* Ga8Te3Se3S2 (#156): r2SCAN+D4 direction-averaged hole mass mh (harmonic mean) 0.288 m₀